r2SCAN with spin–orbit coupling predicts that holes in MgCdTe2 in Pmn21 has a Seebeck coefficient at 300 K (doping 1e+18 per cm³) of 465 μV/K, a Seebeck coefficient at 300 K (doping 1e+19 per cm³) of 278 μV/K, a Seebeck coefficient at 300 K (doping 1e+20 per cm³) of 135 μV/K and a Seebeck coefficient at 300 K (doping 1e+21 per cm³) of 38 μV/K.
r²SCAN gives PN2H in P212121 a strongest infrared line of 1173 cm-1, a strongest infrared line's intensity of 1033 km/mol, a total infrared intensity of 4413 km/mol and a highest polar longitudinal frequency of 3444 cm-1.